First-principles data

P21/c Hf0.5Zr0.5O2 with 6.25% of the cations replaced by La, charge-balanced by O vacancies at 1.56% site concentration, coherent with the (001) plane of the polar phase at +2% biaxial strain, in its own most stable orientation, one SQS supercell (Hf15Zr15La2O63); HSE06 on r2SCAN+rVV10 geometries (remark: not checked against measurements); calculated E_gap (counting any defect levels) 5.0 eV
RP Sr2ZrO4, P42/ncm film in (001) orientation, strained 0% along both in-plane directions; HSE06 on r2SCAN+rVV10 geometries (remark: not checked against measurements); calculated E_gap 5.0 eV
Y-doped layered hexagonal GaN (8.33% of cation sites, layers held flat), stress-free, Ga44Y4N48 SQS supercell, one configuration; HSE06 on r2SCAN+rVV10 geometries (remark: this method missed its lab check); calculated E_gap (counting any defect levels) 2.6 eV
SrTiO3 (perovskite), pseudomorphic (111) layer on SrVO3, P-1 symmetry; DD-PBE0 on r2SCAN+rVV10 geometries (remark: not checked against measurements); calculated E_gap 3.4 eV
layered hexagonal phase of Al0.75Sc0.25N with silicon on 6.25% of the cation sites and a compensating cation-vacancy concentration of 2.08% of those sites, constrained to stay flat, stress-free, Al32Sc12Si3N48 SQS supercell, one configuration; HSE06 on r2SCAN+rVV10 geometries (remark: this method missed its lab check); calculated E_gap (counting any defect levels) 3.2 eV
α-PbO2-type GeO2, stress-free, space group Pbcn; HSE06 on r2SCAN+rVV10 geometries (remark: not checked against measurements; the α-PbO2-type cell's phonons weren't tested); calculated E_gap 4.0 eV
RhF5 (P21/c); r2SCAN+rVV10//rev-vdW-DF2 (remark: open d shells are described poorly without a U; on a k-mesh that can miss the band edges); calculated E_gap 0.5 eV
Ca-doped antipolar orthorhombic Pbca HfO2 with 3.12% Ca on the cation sites and 1.56% charge-compensating O vacancies on the O sites, coherent with the (001) plane of the polar phase at +2% biaxial strain, in its own most stable orientation, one SQS supercell (Hf31CaO63); DFT-LDA (remark: not checked against measurements); calculated E_gap (counting any defect levels) 3.9 eV
wurtzite AlN containing 2.08 at.% boron relative to total cations, stress-free, one Al47BN48 SQS, most favourable unconstrained ferroelectric reversal path identified in a cell of 48 f.u.; HSE06 on r2SCAN+rVV10 geometries; calculated E_gap (at the transition state) 5.2 eV
wurtzite AlN:Hf with 12.5% cation-site substitution and 4.17% of cation sites vacant for charge compensation, stress-free, Al40Hf6N48 SQS supercell, one configuration; HSE (remark: this method missed its lab check); calculated E_gap (counting any defect levels) 4.0 eV
monoclinic (P21/c) Hf0.5Zr0.5O2 with Y on 6.25% and Gd on 6.25% of cation sites and compensating vacancies on 3.12% of O sites, stress-free, Hf14Zr14Y2Gd2O62 SQS supercell, one configuration; GGA-PBEsol (remark: not checked against measurements; 4f levels left out); calculated E_gap (counting any defect levels) 3.6 eV
oxygen-deficient Sc-doped rutile TiO2 (2 Ti-site Sc and 1 O vacancy in 8 f.u.), lowest-energy ordering found, stress-free Imm2 structure; HSE06 on r2SCAN+rVV10 geometries (remark: not checked against measurements); calculated E_gap 3.9 eV
polar orthorhombic (Pca21) Hf0.5Zr0.5O2, (111) film at 0% biaxial strain, one quasi-random Hf16Zr16O64 cell, uniform polarization reversal with the polar and spacer layers swapping roles; HSE06 on r2SCAN+rVV10 geometries (remark: another path to the same state is lower); calculated E_gap (at the transition state) 6.2 eV
anatase TiO2 supercell of 8 formula units with 2 Ti replaced by Nd and 1 O vacancy, most stable arrangement identified, P1 cell fully relaxed at 0 GPa; r2SCAN+rVV10 (remark: not checked against measurements; the anatase cell is probably only metastable; the anatase cell is partly reconstructed; 4f levels left out); calculated E_gap 3.0 eV
zinc blende AlN with Mg on 25% of the cation sites and Ti on 25% of the cation sites, stress-free, one quasi-random Al24Mg12Ti12N48 cell; HSE06 on r2SCAN+rVV10 geometries (remark: this method missed its lab check); calculated E_gap (counting any defect levels) 2.2 eV
P42/nmc tetragonal ZrO2, La on 18.8% of cation sites, compensating O vacancies on 4.69% of O sites, stress-free, Zr26La6O61 SQS supercell, one configuration; DFT-LDA (remark: not checked against measurements; the tetragonal cell is distorted, and is tetragonal only on average; nearer to cubic than to tetragonal); calculated E_gap (counting any defect levels) 3.5 eV